First-principles data

TiSi2 (space group Fddd), C54 structure, axes b < a < c, in tension along [010], other stresses relaxed by r2SCAN → lowest phonon frequency (over a small supercell's wavevectors without the translations, negative if imaginary, at 15% tensile strain) 0.70 THz
HfO$_{2}$ (space group #14), baddeleyite structure, axes a < b < c, β = 100°, in tension along [101], other stresses relaxed by r2SCAN → lowest phonon frequency (over a small supercell's wavevectors without the translations, negative if imaginary, at 5% tensile strain) 2.44 THz
OZn (space group #186), wurtzite structure, in shear on (10-10) along [0001], other stresses relaxed by r2SCAN → lowest phonon frequency (over a small supercell's wavevectors without the translations, negative if imaginary, at 21% shear strain) 1.76 THz, lowest phonon frequency (over a small supercell's wavevectors without the translations, negative if imaginary, at 28% shear strain) 1.45 THz
Ta (space group #229), under a constant hydrostatic pressure of 8 GPa, in tension along [111], other stresses relaxed, stress and strain counted from the hydrostatic state by r2SCAN (remark: past the first instability in r2SCAN) → lowest phonon frequency (over a small supercell's wavevectors without the translations, negative if imaginary, at 22.5% tensile strain) -1.07 THz, lowest phonon frequency (over a small supercell's wavevectors without the translations, negative if imaginary, at 25% tensile strain) -1.45 THz, lowest phonon frequency (over a small supercell's wavevectors without the translations, negative if imaginary, at 27.5% tensile strain) -1.62 THz, lowest phonon frequency (over a small supercell's wavevectors without the translations, negative if imaginary, at 32.5% tensile strain) -1.75 THz
Cu (space group #225), in biaxial tension in (111), equal strains in the plane, free along its normal by r2SCAN → lowest phonon frequency (over a small supercell's wavevectors without the translations, negative if imaginary, at 8% biaxial strain) 1.75 THz, lowest phonon frequency (over a small supercell's wavevectors without the translations, negative if imaginary, at 10% biaxial strain) 1.27 THz
GaN (space group P63mc), wurtzite structure, in biaxial tension in (11-20), equal strains in the plane, free along its normal by r2SCAN (remark: past the first instability in r2SCAN) → lowest phonon frequency (over a small supercell's wavevectors without the translations, negative if imaginary, at 14% biaxial strain) 2.81 THz
Ir (space group #225), in shear on (111) along [-1-12], other stresses relaxed by r2SCAN → lowest phonon frequency (over a small supercell's wavevectors without the translations, negative if imaginary, at 10.5% shear strain) 2.20 THz, lowest phonon frequency (over a small supercell's wavevectors without the translations, negative if imaginary, at 14% shear strain) 1.42 THz
Mo (space group #229), in tension along [110], other stresses relaxed by r2SCAN → lowest phonon frequency (over a small supercell's wavevectors without the translations, negative if imaginary, at 15% tensile strain) 2.62 THz, lowest phonon frequency (over a small supercell's wavevectors without the translations, negative if imaginary, at 20% tensile strain) 0.46 THz
AlRu (space group #221), under a constant hydrostatic tension of 2 GPa, in shear on (110) along [001], other stresses relaxed, stress and strain counted from the hydrostatic state by r2SCAN (remark: run without spin, though a magnetic state lies lower at the highest stress) → lowest phonon frequency (over a small supercell's wavevectors without the translations, negative if imaginary, at 14% shear strain) 1.97 THz, lowest phonon frequency (over a small supercell's wavevectors without the translations, negative if imaginary, at 17.5% shear strain) 0.99 THz
Ge (space group #227), in tension along [211], other stresses relaxed by r2SCAN → lowest phonon frequency (over a small supercell's wavevectors without the translations, negative if imaginary, at 17.5% tensile strain) 1.99 THz
PtAl2 (space group Fm-3m), fluorite-type structure, in shear on (001) along [100], other stresses relaxed by r2SCAN (remark: past the first instability in r2SCAN) → lowest phonon frequency (over a small supercell's wavevectors without the translations, negative if imaginary, at 9.6% shear strain) -1.17 THz
InP (space group #216), in tension along [100], other stresses relaxed by r2SCAN → lowest phonon frequency (over a small supercell's wavevectors without the translations, negative if imaginary, at 30% tensile strain) 1.34 THz
AlAs (space group #216), in tension along [100], other stresses relaxed by r2SCAN → lowest phonon frequency (over a small supercell's wavevectors without the translations, negative if imaginary, at 30% tensile strain) 1.87 THz
Ga$_{2}$O$_{3}$ (space group #12), β-gallia-type structure, axes b < c < a, β = 104°, in shear on (100) along [010], other stresses relaxed by r2SCAN → lowest phonon frequency (over a small supercell's wavevectors without the translations, negative if imaginary, at 12.2% shear strain) 3.02 THz, lowest phonon frequency (over a small supercell's wavevectors without the translations, negative if imaginary, at 14% shear strain) 2.91 THz
W (space group #229), in uniaxial strain normal to (100), lateral lattice held by r2SCAN (remark: past the first instability in r2SCAN) → lowest phonon frequency (over a small supercell's wavevectors without the translations, negative if imaginary, at 18% tensile strain) -0.29 THz, lowest phonon frequency (over a small supercell's wavevectors without the translations, negative if imaginary, at 21% tensile strain) -1.57 THz, lowest phonon frequency (over a small supercell's wavevectors without the translations, negative if imaginary, at 24% tensile strain) -2.15 THz
Rh (space group #225), in biaxial tension in (111), equal strains in the plane, free along its normal by r2SCAN (remark: run without spin, though a magnetic state lies lower at the highest stress) → lowest phonon frequency (over a small supercell's wavevectors without the translations, negative if imaginary, at 8% biaxial strain) 0.82 THz
Al$_{3}$Ta (space group #139), D022 structure, in tension along [110], other stresses relaxed by r2SCAN → lowest phonon frequency (over a small supercell's wavevectors without the translations, negative if imaginary, at 15% tensile strain) 1.75 THz
CSi (space group #186), 4H polytype, in tension along [2-1-13], other stresses relaxed by r2SCAN → lowest phonon frequency (over a small supercell's wavevectors without the translations, negative if imaginary, at 15% tensile strain) 5.09 THz
ZrB2 (space group P6/mmm), AlB2-type structure, in shear on (11-20) along [0001], other stresses relaxed by r2SCAN (remark: past the first instability in r2SCAN) → lowest phonon frequency (over a small supercell's wavevectors without the translations, negative if imaginary, at 24.5% shear strain) -1.73 THz
AlNi (space group #221), in tension along [211], other stresses relaxed by r2SCAN → lowest phonon frequency (over a small supercell's wavevectors without the translations, negative if imaginary, at 17.5% tensile strain) 2.03 THz
Pt (space group #225), in shear on (001) along [110], other stresses relaxed by r2SCAN (remark: a lower, probably false magnetic state was set aside; past the first instability in r2SCAN) → lowest phonon frequency (over a small supercell's wavevectors without the translations, negative if imaginary, at 7% shear strain) 1.62 THz, lowest phonon frequency (over a small supercell's wavevectors without the translations, negative if imaginary, at 10.5% shear strain) 1.29 THz, lowest phonon frequency (over a small supercell's wavevectors without the translations, negative if imaginary, at 12.2% shear strain) 1.14 THz
NiSi (space group Pnma), MnP-type structure, axes b < a < c, in shear on (100) along [010], other stresses relaxed by r2SCAN → lowest phonon frequency (over a small supercell's wavevectors without the translations, negative if imaginary, at 10.5% shear strain) 3.39 THz
C (space group #227), under a constant hydrostatic tension of 2 GPa, in shear on (111) along [11-2], other stresses relaxed, stress and strain counted from the hydrostatic state by r2SCAN → lowest phonon frequency (over a small supercell's wavevectors without the translations, negative if imaginary, at 28% shear strain) 16.02 THz
NTi (space group #225), under a constant hydrostatic pressure of 8 GPa, in shear on (110) along [1-10], other stresses relaxed, stress and strain counted from the hydrostatic state by r2SCAN → lowest phonon frequency (over a small supercell's wavevectors without the translations, negative if imaginary, at 10.5% shear strain) 2.66 THz